Calculated properties

When adsorbed CH3CH(CH3)CH2CH(CH3)CH3 on Ru(10-11) is calculated with rev-vdW-DF2 (remark: this method missed its lab check on binding energies), the harmonic free energy of adsorption at 10 Pa (200 °C) is 0.43 eV, the harmonic free energy of adsorption at 10 Pa (300 °C) is 0.68 eV and the harmonic free energy of adsorption at 10 Pa (400 °C) is 0.94 eV. When CH2CO adsorbed on Mo(111) is calculated with r²SCAN+rVV10//rev-vdW-DF2 (remark: the same calculation in rev-vdW-DF2 missed its lab check on binding energies), the harmonic free energy of adsorption at 10 Pa (200 °C) is -1.59 eV, the harmonic free energy of adsorption at 10 Pa (300 °C) is -1.33 eV and the harmonic free energy of adsorption at 10 Pa (400 °C) is -1.06 eV. We ran RPBE//rev-vdW-DF2 on SiBr2 on Si-terminated C54-TiSi2(111) (remark: the same calculation in rev-vdW-DF2 missed its lab check on binding energies; some starts fell apart, so it may be short-lived) and found that its harmonic free energy of adsorption at 10 Pa (200 °C) is 0.06 eV, its harmonic free energy of adsorption at 10 Pa (300 °C) is 0.33 eV and its harmonic free energy of adsorption at 10 Pa (400 °C) is 0.59 eV. We ran r²SCAN+rVV10//rev-vdW-DF2 on SiF4* on Co/Si-terminated CoSi2(110) (remark: the same calculation in rev-vdW-DF2 missed its lab check on binding energies) and found that its harmonic free energy of adsorption at 10 Pa (200 °C) is 0.77 eV, its harmonic free energy of adsorption at 10 Pa (300 °C) is 0.98 eV and its harmonic free energy of adsorption at 10 Pa (400 °C) is 1.18 eV. We ran RPBE//rev-vdW-DF2 on Si-terminated TiSi(210) (lattice constants b < c < a) with adsorbed HCN (remark: the same calculation in rev-vdW-DF2 missed its lab check on binding energies) and found that its harmonic free energy of adsorption at 10 Pa (200 °C) is 0.32 eV, its harmonic free energy of adsorption at 10 Pa (300 °C) is 0.58 eV and its harmonic free energy of adsorption at 10 Pa (400 °C) is 0.83 eV. When adsorbed SiO on Ir(111) is calculated with optB88-vdW//rev-vdW-DF2 (remark: the same calculation in rev-vdW-DF2 missed its lab check on binding energies), the harmonic free energy of adsorption at 10 Pa (200 °C) is -1.67 eV, the harmonic free energy of adsorption at 10 Pa (300 °C) is -1.43 eV and the harmonic free energy of adsorption at 10 Pa (400 °C) is -1.20 eV. We ran RPBE//rev-vdW-DF2 on atomic F on W(110) (remark: the same calculation in rev-vdW-DF2 missed its lab check on binding energies) and found that its harmonic free energy of adsorption at 10 Pa (200 °C) is -3.53 eV, its harmonic free energy of adsorption at 10 Pa (300 °C) is -3.32 eV and its harmonic free energy of adsorption at 10 Pa (400 °C) is -3.11 eV. When AlH2Cp adsorbed on Al/Ni-terminated NiAl(110) is calculated with RPBE//rev-vdW-DF2 (remark: the same calculation in rev-vdW-DF2 missed its lab check on binding energies; some starts fell apart, so it may be short-lived), the harmonic free energy of adsorption at 10 Pa (200 °C) is -0.02 eV, the harmonic free energy of adsorption at 10 Pa (300 °C) is 0.24 eV and the harmonic free energy of adsorption at 10 Pa (400 °C) is 0.49 eV. When WOI2 adsorbate on the silicon-terminated (112) face of tetragonal-phase WSi2 is calculated with RPBE//rev-vdW-DF2 (remark: the same calculation in rev-vdW-DF2 missed its lab check on binding energies; the surface itself rearranges; some starts fell apart, so it may be short-lived), the harmonic free energy of adsorption at 10 Pa (200 °C) is -1.45 eV, the harmonic free energy of adsorption at 10 Pa (300 °C) is -1.14 eV and the harmonic free energy of adsorption at 10 Pa (400 °C) is -0.82 eV. When CH3CN* on Co/Si-terminated CoSi(100) is calculated with RPBE//rev-vdW-DF2 (remark: the same calculation in rev-vdW-DF2 missed its lab check on binding energies), the harmonic free energy of adsorption at 10 Pa (200 °C) is 0.64 eV, the harmonic free energy of adsorption at 10 Pa (300 °C) is 0.89 eV and the harmonic free energy of adsorption at 10 Pa (400 °C) is 1.13 eV. We ran optB88-vdW//rev-vdW-DF2 on AlH3 adsorbed on Co(0001) (remark: the same calculation in rev-vdW-DF2 missed its lab check on binding energies; some starts fell apart, so it may be short-lived) and found that its harmonic free energy of adsorption at 10 Pa (200 °C) is -1.07 eV, its harmonic free energy of adsorption at 10 Pa (300 °C) is -0.82 eV and its harmonic free energy of adsorption at 10 Pa (400 °C) is -0.58 eV. When MoH2Cp2 adsorbed on Si-terminated Mo5Si3(110) is calculated with r²SCAN+rVV10//rev-vdW-DF2 (remark: the same calculation in rev-vdW-DF2 missed its lab check on binding energies), the harmonic free energy of adsorption at 10 Pa (200 °C) is -0.33 eV, the harmonic free energy of adsorption at 10 Pa (300 °C) is -0.05 eV and the harmonic free energy of adsorption at 10 Pa (400 °C) is 0.23 eV.